Compound & Case & Functional & Result \\
\hline
the transition state of the gas-phase addition MoO2Cl2 + HCHO → Mo(HCOO)(OH)Cl2 & singlet path, step 1 of 2 & ωB97X-D3(BJ) & H–C separation for the bond that undergoes scission in the reaction 1.10 Å; bond order (Mayer) of the H–C bond broken on going from reactants to products 0.93; separation of the hydrogen and oxygen atoms between which the reaction forms a bond 2.25 Å; hydrogen-oxygen bond order from Mayer analysis for the bond that the reaction forms 0.00; separation of the carbon and oxygen atoms between which the reaction forms a bond 3.15 Å; carbon-oxygen bond order from Mayer analysis for the bond that the reaction forms 0.00 \\
product complex for the gas-phase silylation reaction Ir(CH₂CHCH₂)(CO)₃ + SiH₄ → Ir(SiH₃)(CO)₃ + CH₃CHCH₂ & S = 0 & ωB97X-D3(BJ) & separation of the hydrogen and carbon atoms between which the reaction forms a bond 1.10 Å; hydrogen-carbon bond order from Mayer analysis for the bond that the reaction forms 0.97 \\
gas-phase reaction Mo(MeCp)(CO)2(NO) + C6H5OH → Mo(OC6H5)(CO)2(NO) + MeCpH & second reactant: a molecular model of a phenolic hydroxyl; surface modeled: an oxidised carbon mask, or a resist; MeCpH: 1-methylcyclopentadiene & ωB97X-D3(BJ) & d(H–C) of the new bond in the second product 1.11 Å; Mayer bond order of the second product's new hydrogen–carbon bond 0.92 \\
reactant complex of the gas-phase reaction Hf(N(CH3)2)3Cp + SiH3NHSiH3 → Hf(N(SiH3)2)(N(CH3)2)3 + CpH & singlet; second reactant: a molecular model of an imide bridge; surface modeled: silicon nitride & ωB97X-D3(BJ) & separation of the hydrogen and carbon atoms between which the reaction forms a bond 3.06 Å; hydrogen-carbon bond order from Mayer analysis for the bond that the reaction forms 0.00 \\